| crystal | symmetry | system | functional | remark | result |
|---|---|---|---|---|---|
| intermetallic MgPdAu6 (100) surface | I4/mmm | thickness t = 6.0 Å | HSE | - | density of states N(E) averaged over approximately E_F ± 0.2 eV 0.304 states/eV per atom |
| intermetallic Rh2Ir3Pt3 | C222 | - | LDA | doubtful: it includes the strain energy of another functional's geometry | mixing energy relative to RhPt3 and RhIr3 in the I4/mmm structure 30.48 meV per atom |
| lanthanum bismuth oxide (La2BiO2) | I4/mmm | Se replacing O, on 1 of 10 sublattice sites | AM05 | - | density of states N(E) averaged over approximately E_F ± 0.4 eV 0.200 states/eV per atom |
| intermetallic TiIrAu | - | film, in (100) orientation,, slab thickness of about 13 Å, indexed in the ordered cell, Au atoms nearest the surface replaced with Cu | GGA-PBEsol | - | average nearest-neighbor distance ⟨d_NN⟩ 2.589 Å; height difference Δz between the highest and lowest atoms 11.30 Å; shortest interatomic distance between a substituted site and the remainder of the film 2.611 Å |
| manganese iron fluoride (MnFe2F8) | I-42m | - | r²SCAN | not the ground state | volume 11 A^3/atom |
| 4H-AgI | P63mc | sheet, 1 layer | HSE06+BSE | - | ground-state direct-exciton binding energy 0.950 eV; photon energy of the first optically allowed exciton resonance 2.207 eV |
| intermetallic Ta2Ir2Au | P4/mbm | neutral Ir on the Ta site, supercell of 30 atoms | HSE | - | density of states N(E) averaged over approximately E_F ± 0.4 eV 0.421 states/eV per atom |
| Ca4GeTe3S2 | P1 | - | LDA | doubtful | average electron effective mass 0.40 m_e |
| Cu2GeSnY2 | P3m1 | - | GGA-PBEsol | - | density of states N(E) averaged over approximately E_F ± 0.2 eV 0.171 states/eV per atom; modulus of rigidity (Hill average) 59.96 GPa; VRH Young's modulus 148.1 GPa; elastic stiffness constant C11 181.4 GPa; elastic stiffness constant C12 68.95 GPa; elastic stiffness constant C13 56.73 GPa |
| BaCdOS (11-20) surface | P63mc | thickness t = 6.3 Å | HISS | doubtful: it includes the strain energy of another functional's geometry | surface energy σ 0.6 J/m² |
| intermetallic MgHfAl2 | P4/mmm | - | N12-SX | - | density of states N(E) averaged over approximately E_F ± 0.4 eV 0.251 states/eV per atom |
| Ca3Cu4Si2 | C2/m | (010) surface, 8.0 Å film | optB86b-vdW | - | density of states N(E) averaged over approximately E_F ± 0.2 eV 0.630 states/eV per atom |
| indium aluminum arsenide (In3AlAs4) | Cm | neutral In on the As site (site 4 of 8), 48-atom supercell, referenced to the pure elements | r²SCAN | - | formation enthalpy 2.4 eV |
| intermetallic ZrNbW4 | F-43m | Hf replacing W, on 1 of 16 sublattice sites | OFR2 | - | density of states N(E) averaged over approximately E_F ± 0.4 eV 0.496 states/eV per atom |
| titanium chromium manganese oxide (TiCr2MnO8) | Cm | - | PET-OMat-S (machine-learned potential) | - | compression modulus 149 GPa |
| strontium nickel phosphide (SrNi2P2) | I4/mmm | (100) surface plane, thickness t = 11.7 Å | HSE | - | work function φ 3.7 eV |
| AlSbTeZn | R3m | - | r²SCAN | - | E_f -0.4 eV/atom |
| gold rhodium oxide (AuRhO2) | P63/mmc | (10-10) surface plane, thickness t = 8.0 Å | HSE | - | average nearest-neighbor distance ⟨d_NN⟩ 2.007 Å; film thickness t from the outermost nuclear positions 6.963 Å; shortest nearest-neighbor distance 1.963 Å |
| intermetallic MoMnFeAl | P4mm | Ti replacing Mn, on 1 of 8 sublattice sites | GGA-PBEsol | - | density of states N(E) averaged over approximately E_F ± 0.4 eV 0.751 states/eV per atom |
| intermetallic TaRu2In (110) surface | Fm-3m | thickness t = 4.5 Å | GGA-PBEsol | - | surface energy σ 2.1 J/m² |
| intermetallic Zr2VPt | P4/mmm | - | GGA-PBEsol | - | density of states N(E) averaged over approximately E_F ± 0.4 eV 1.046 states/eV per atom |
| Cd2PoS | I-42d | - | r2SCAN+rVV10 | - | volume 31 A^3/atom |
| Ge5TeY8 | I-4 | neutral Te interstitial, 28-atom supercell, referenced to the pure elements | rev-vdW-DF2 | doubtful: it includes the strain energy of another functional's geometry | formation enthalpy 0.8 eV |
| Ge4Si | C2/m | (100) surface, 11.5 Å film, hydrogen-capped | GGA-PBEsol | - | electron affinity 3.6 eV |